Computed values

1. bare (110) face of RuAl, surface Ru atom (bonded to 6 Al and 4 Ru, and to C of the adsorbate; 0.1 Å above the adsorbate-free surface's top heavy atom; one of 2 alike) beside intact adsorbed thiophene, adsorbate coverage of 1.00 per nm²: r2SCAN on r2SCAN+rVV10 geometries (remark: at best metastable, as a reacted form is lower) Bader atomic charge q(Ru) in the electronic ground state -1.42 e, Bader charge on Ru in the core-hole state, including the charge of the hole -1.32 e, range (max − min) of Ru 3d5/2 shifts over like atoms in the initial-state approximation 0.06 eV
2. clean Ru(0001), surface Ru atom (bonded to 9 Ru, and to C of the adsorbate; level with the adsorbate-free surface's top heavy atom; one of 6 alike) beside reacted InMe3 (split into CH3In (on Ru) and 2 × CH3 (on Ru)), adsorbate coverage of 0.99 per nm²: r2SCAN on r2SCAN+rVV10 geometries (remark: other products may be lower) Bader atomic charge q(Ru) in the electronic ground state 0.06 e, Bader charge on Ru in the core-hole state, including the charge of the hole -0.22 e, range (max − min) of Ru 3d5/2 shifts over like atoms in the initial-state approximation 0.06 eV